SCAN+rVV10 predicts that Ni5Si2 (space group Cccm) has a near-Fermi-level density of states (DOS, window half-width ≈ 0.4 eV) of 0.571 states/eV per atom.